Computed values

single Al atom adsorbed on a suspended 2H-WS2 monolayer / DFT-HSE06 (remark: depends on the cell's size; not checked against measurements) / binding energy of the free neutral atom to the sheet (positive if bound): 0.85 eV